According to transition-state theory on HSE06-D3(BJ)//r2SCAN+rVV10 with a CCSD(T) cluster correction, the etch step H2O2(g) → H2O (near the surface, with no covalent bond to it) + O (on the site's own Si and its neighbour Si), with the surface's Si-Si parted (the first reaction of H2O2 near the Si-Si back bond of (*O)(*Si)(*SiH)SiH; O inserted in one of its back bonds) on (2×1)-reconstructed Si(100) carrying one H on every dimer atom (1.18 nm² surface cell) (remark: r2SCAN+rVV10 missed its lab check on barriers; another bond may react more easily) has a log10 of the rate of crossing the barrier in s⁻¹ (from the gas at 1 Torr, per free site, 25 °C) of -8.4, a log10 of the rate of crossing the barrier in s⁻¹ (from the gas at 1 Torr, per free site, 250 °C) of -3.8, a log10 of the rate of crossing the barrier in s⁻¹ (from the gas at 1 Torr, per free site, 600 °C) of -1.2, a log10 of the rate constant of crossing the barrier in s⁻¹ (from the adsorbed state, 25 °C) of -2.7, a log10 of the rate constant of crossing the barrier in s⁻¹ (from the adsorbed state, 250 °C) of 3.8 and a log10 of the rate constant of crossing the barrier in s⁻¹ (from the adsorbed state, 600 °C) of 7.2.

At the transition-state theory on HSE06-D3(BJ)//r2SCAN+rVV10 level, the etch step (*O)3Si(OCH3) + H2O(g) → (*O)3Si(OH) + CH3OH(g) (H2O replacing OCH3) on (101) surface of α-cristobalite SiO₂ with a single-silanol density of 4.9 nm⁻² (1.63 nm² surface cell) (remark: r2SCAN+rVV10 missed its lab check on barriers) shows a log10 of the rate of crossing the barrier in s⁻¹ (from the gas at 1 Torr, per free site, 25 °C) of -14.5, a log10 of the rate of crossing the barrier in s⁻¹ (from the gas at 1 Torr, per free site, 250 °C) of -7.6, a log10 of the rate of crossing the barrier in s⁻¹ (from the gas at 1 Torr, per free site, 600 °C) of -3.9, a log10 of the rate constant of crossing the barrier in s⁻¹ (from the adsorbed state, 25 °C) of -14.1, a log10 of the rate constant of crossing the barrier in s⁻¹ (from the adsorbed state, 250 °C) of -2.9 and a log10 of the rate constant of crossing the barrier in s⁻¹ (from the adsorbed state, 600 °C) of 3.1.

According to transition-state theory on rev-vdW-DF2//r2SCAN+rVV10, the reaction Si2H6(g) → SiH3* + SiH3* (dissociative adsorption; SiH3 goes to the Ge adatom and SiH3 to the Ge rest atom) at an adatom and the nearest rest atom (bare Ge and bare Ge) on unpassivated Ge(111)-2×2 surface with germanium adatoms (1.66 nm² surface cell) (remark: r2SCAN+rVV10 missed its lab check on barriers) has a log10 of the rate of crossing the barrier in s⁻¹ (from the gas at 1 Torr, per free site, 300 °C) of -3.2, a log10 of the rate of crossing the barrier in s⁻¹ (from the gas at 1 Torr, per free site, 400 °C) of -2.3, a log10 of the rate of crossing the barrier in s⁻¹ (from the gas at 1 Torr, per free site, 500 °C) of -1.7, a log10 of the rate constant of crossing the barrier in s⁻¹ (from the adsorbed state, 300 °C) of 3.5, a log10 of the rate constant of crossing the barrier in s⁻¹ (from the adsorbed state, 400 °C) of 4.6 and a log10 of the rate constant of crossing the barrier in s⁻¹ (from the adsorbed state, 500 °C) of 5.5.

According to transition-state theory on HSE06-D3(BJ)//r2SCAN+rVV10, the reaction CH3(g) + H* → CH4(g) (abstraction by a radical) at a surface C atom on H-terminated 4H-SiC(0001̄) (0.98 nm² surface cell) (remark: r2SCAN+rVV10 missed its lab check on barriers) has a log10 of the rate of crossing the barrier in s⁻¹ (from the gas at 1 Torr, per free site, 1100 °C) of 3.6, a log10 of the rate of crossing the barrier in s⁻¹ (from the gas at 1 Torr, per free site, 1350 °C) of 3.8 and a log10 of the rate of crossing the barrier in s⁻¹ (from the gas at 1 Torr, per free site, 1600 °C) of 4.0.

At the transition-state theory on RPBE//r2SCAN+rVV10 level, the reaction SiHCl3(g) → SiHCl2* + Cl* (dissociative adsorption) at two bonded surface atoms (bare Ge and bare Ge) on otherwise H-saturated Si(110) (1.25 nm² surface cell) (remark: r2SCAN+rVV10 missed its lab check on barriers) shows a log10 of the rate of crossing the barrier in s⁻¹ (from the gas at 1 Torr, per free site, 400 °C) of -6.4, a log10 of the rate of crossing the barrier in s⁻¹ (from the gas at 1 Torr, per free site, 600 °C) of -4.7, a log10 of the rate of crossing the barrier in s⁻¹ (from the gas at 1 Torr, per free site, 800 °C) of -3.5 and a log10 of the rate of crossing the barrier in s⁻¹ (from the gas at 1 Torr, per free site, 1000 °C) of -2.7.

According to transition-state theory on HSE06-D3(BJ)//r2SCAN+rVV10, the reaction AsH3(g) → AsH2* + H* (dissociative adsorption) at the two atoms of one dimer (bare Si and bare Si) on adsorbate-free Si(001)-2×1 with one As atom on the nearest crystallographically similar top site not bonded to the site (2.36 nm² surface cell) (remark: r2SCAN+rVV10 missed its lab check on barriers; a lower path may exist) has a log10 of the rate of crossing the barrier in s⁻¹ (from the gas at 1 Torr, per free site, 1000 °C) of 4.4.

According to transition-state theory on RPBE//r2SCAN+rVV10, the reaction SiH2Cl2(g) → SiHCl2* + H* (dissociative adsorption) at the two atoms of one dimer (bare Si and bare Si) on bare Si(001)-2×1 surface with one Sb atom buried just below the reaction site (2.36 nm² surface cell) (remark: r2SCAN+rVV10 missed its lab check on barriers) has a log10 of the rate of crossing the barrier in s⁻¹ (from the gas at 1 Torr, per free site, 400 °C) of -3.0, a log10 of the rate of crossing the barrier in s⁻¹ (from the gas at 1 Torr, per free site, 600 °C) of -2.0, a log10 of the rate of crossing the barrier in s⁻¹ (from the gas at 1 Torr, per free site, 800 °C) of -1.3 and a log10 of the rate of crossing the barrier in s⁻¹ (from the gas at 1 Torr, per free site, 1000 °C) of -0.9.

At the transition-state theory on rev-vdW-DF2//r2SCAN+rVV10 level, the reaction O-H* + SiH2Cl2 → O-SiH2Cl* + HCl (first ligand exchange) on hydroxylated α-Al₂O₃(0001) surface (15.3 bridging OH nm⁻²) (1.37 nm² surface cell) (remark: r2SCAN+rVV10 missed its lab check on barriers; the products lie above the transition state) shows a log10 of the rate of crossing the barrier in s⁻¹ (from the gas at 1 Torr, per free site, 100 °C) of 4.0, a log10 of the rate of crossing the barrier in s⁻¹ (from the gas at 1 Torr, per free site, 200 °C) of 3.2, a log10 of the rate of crossing the barrier in s⁻¹ (from the gas at 1 Torr, per free site, 300 °C) of 2.7, a log10 of the rate of crossing the barrier in s⁻¹ (from the gas at 1 Torr, per free site, 400 °C) of 2.4, a log10 of the rate constant of crossing the barrier in s⁻¹ (from the adsorbed state, 100 °C) of 9.7 and a log10 of the rate constant of crossing the barrier in s⁻¹ (from the adsorbed state, 200 °C) of 10.2.